| compound | symmetry | case | theory | remark | result |
|---|---|---|---|---|---|
| Rh2MnSe6 | C2/m | - | PBEsol | - | density of states N(E) averaged over approximately E_F ± 0.2 eV 0.428 states/eV per atom; spin polarization near the Fermi level -38.07 %; largest local magnetic moment (spin contribution) 1.787 Bohr magnetons |
| tetragonal Ni₃C₂ | P4/mbm | at 6 GPa | PBEsol | - | density of states N(E) averaged over approximately E_F ± 0.2 eV 0.715 states/eV per atom |
| tetragonal CoPtPdSi₃ | P4mm | at 20 GPa | PBEsol | - | density of states N(E) averaged over approximately E_F ± 0.2 eV 0.467 states/eV per atom |
| tetragonal ordered BaIn₂.₅Al₁.₅ | P-4m2 | at 0.5 GPa | LDA | doubtful | density of states N(E) averaged over approximately E_F ± 0.2 eV 0.293 states/eV per atom |
| Sc4Sb3Se | Cmmm | +1% biaxial strain in the (001) plane, other dimensions held | r²SCAN | - | density of states N(E) averaged over approximately E_F ± 0.2 eV 0.306 states/eV per atom; strain energy 2.381 meV per atom; average in-plane stress (σ_xx + σ_yy)/2 (tensile > 0) 1.645 GPa |
| MnSeTe | P3m1 | - | PBEsol+SOC | - | density of states N(E) averaged over approximately E_F ± 0.2 eV 0.475 states/eV per atom; largest local magnetic moment (spin contribution) 3.213 Bohr magnetons; magnitude of the largest atomic orbital magnetic moment 0.055 Bohr magnetons |
| LuNi5 | P6/mmm | - | r²SCAN | - | density of states N(E) averaged over approximately E_F ± 0.2 eV 0.749 states/eV per atom; spin polarization near the Fermi level -54.21 %; largest local magnetic moment (spin contribution) 0.477 Bohr magnetons |
| tetragonal AgPtCuAl₅ | P4mm | +1.5% [001] uniaxial strain, lateral dimensions fixed | HSE06 | - | density of states N(E) averaged over approximately E_F ± 0.2 eV 0.257 states/eV per atom |
| hexagonal Ti₂Se | P6₃/mmc | fixed Hf₂Se cell | PBEsol | - | density of states N(E) averaged over approximately E_F ± 0.2 eV 0.822 states/eV per atom; arithmetic mean of the Voigt and Reuss shear moduli 48.59 GPa; Young's modulus (Voigt–Reuss–Hill average) 110.6 GPa; C11 105.0 GPa; C12 18.71 GPa; C13 17.36 GPa |
| Fe8Zn | I4/mmm | - | r²SCAN | - | density of states N(E) averaged over approximately E_F ± 0.2 eV 0.618 states/eV per atom; spin polarization near the Fermi level -54.87 %; largest local magnetic moment (spin contribution) 2.729 Bohr magnetons |
| orthorhombic Sr₂Rh₂Pd | Immm | - | r²SCAN | - | density of states N(E) averaged over approximately E_F ± 0.2 eV 0.673 states/eV per atom |
| trigonal ZnSnS | P3m1 | fixed HgSnS cell | PBEsol | - | density of states N(E) averaged over approximately E_F ± 0.2 eV 0.351 states/eV per atom; mean magnitude of the group velocity on the Fermi surface 6.621 10⁵ m/s |
| ZrPd5Ga | P4/mmm | -2% uniaxial strain along [001] | PBEsol | - | density of states N(E) averaged over approximately E_F ± 0.2 eV 0.170 states/eV per atom; uniaxial stress (+ tensile, − compressive) -2.749 GPa |
| rhombohedral Ba₂IrNiZn₆ | R-3m | - | r²SCAN | - | density of states N(E) averaged over approximately E_F ± 0.2 eV 0.284 states/eV per atom |
| cubic MoIrCu₄ | F-43m | - | HSE06 | - | density of states N(E) averaged over approximately E_F ± 0.2 eV 0.544 states/eV per atom |
| trigonal RhNiAl | P3m1 | - | vdW-DF-cx | - | density of states N(E) averaged over approximately E_F ± 0.2 eV 1.150 states/eV per atom; spin polarization near the Fermi level -7.92 %; largest local magnetic moment (spin contribution) 0.325 Bohr magnetons |
| Sc4InSnC2 | P-6m2 | on the lattice of Ti4InSnC2 | PBEsol | - | density of states N(E) averaged over approximately E_F ± 0.2 eV 0.459 states/eV per atom; arithmetic mean of the Voigt and Reuss shear moduli 85.91 GPa; Young's modulus (Voigt–Reuss–Hill average) 226.5 GPa; C11 302.0 GPa; C12 165.4 GPa; C13 141.3 GPa |
| rhombohedral Ga₂B₃NAs₄ | R3m | - | PBEsol | - | density of states N(E) averaged over approximately E_F ± 0.2 eV 0.112 states/eV per atom |
| orthorhombic LiO₃ | Imm2 | - | MS2 | - | density of states N(E) averaged over approximately E_F ± 0.2 eV 0.191 states/eV per atom; mean magnitude of the group velocity on the Fermi surface 3.488 10⁵ m/s |
| Co8Ga | I4/mmm | - | PBEsol | - | density of states N(E) averaged over approximately E_F ± 0.2 eV 1.010 states/eV per atom; spin polarization near the Fermi level -60.33 %; largest local magnetic moment (spin contribution) 1.457 Bohr magnetons |
| tetragonal Hf₂Si₃N₅ | I4/mmm | - | vdW-DF | - | density of states N(E) averaged over approximately E_F ± 0.2 eV 0.194 states/eV per atom |
| tetragonal ordered CaMg₀.₅Hg₀.₅As₂ | I-4m2 | - | HSE06 | - | density of states N(E) averaged over approximately E_F ± 0.2 eV 0.066 states/eV per atom |
| ZrHf4Co | P4/mmm | -1.2% uniaxial strain along [001] | HSE06 | - | density of states N(E) averaged over approximately E_F ± 0.2 eV 0.759 states/eV per atom |
| orthorhombic Sb₂GaP₂As | Immm | at 10 GPa | LDA | - | density of states N(E) averaged over approximately E_F ± 0.2 eV 0.373 states/eV per atom |